Calculated properties

When cubic SnPdNiSc [F-43m] is calculated with r2SCAN meta-GGA, the real part of the relative permittivity at 633 nm is -2.7 and the imaginary relative permittivity (2nk) at 633 nm is 15.
We ran r2SCAN meta-GGA on rhombohedral Y8As3PSe4 [R-3m] and found that its real part of the relative permittivity at 633 nm is 2.6 and its imaginary relative permittivity (2nk) at 633 nm is 1.2.
We ran r2SCAN meta-GGA on trigonal Sn2Cu2HfSc [P3m1] and found that its real part of the relative permittivity at 633 nm is 5.2 and its imaginary relative permittivity (2nk) at 633 nm is 24.
We ran r2SCAN meta-GGA on hexagonal ordered BaZnSn0.5Si0.5 [P-6m2] and found that its real part of the relative permittivity at 633 nm is 1.1 and its imaginary relative permittivity (2nk) at 633 nm is 13.
When rhombohedral Zn3Pd4Y [R-3m] is calculated with r2SCAN meta-GGA, the real part of the relative permittivity at 633 nm is -9.2 and the imaginary relative permittivity (2nk) at 633 nm is 11.
When Ti2AsTe6 [C2/m] is calculated with r2SCAN+rVV10, the real part of the relative permittivity at 633 nm is 6.4 and the imaginary relative permittivity (2nk) at 633 nm is 9.4.
When monoclinic AlPt2Pd8 [C2/m] is calculated with r2SCAN meta-GGA, the real part of the relative permittivity at 633 nm is -17 and the imaginary relative permittivity (2nk) at 633 nm is 19.
We ran r2SCAN meta-GGA on CaMg4Au2 [P42/mnm] and found that its real part of the relative permittivity at 633 nm is -20 and its imaginary relative permittivity (2nk) at 633 nm is 15.